First-principles data

Compound	System	Functional	Average Born effective charge of Tm [e]	Average Born effective charge of Hf [e]	Average Born effective charge of O [e]
Tm-doped m-HfO$_2$ (P21/c), 12.5 cat% Tm, with 3.12% compensating O vacancies	fully relaxed, single Hf$_{28}$Tm$_4$O$_{62}$ SQS	r²SCAN+rVV10	3.85	5.07	-2.54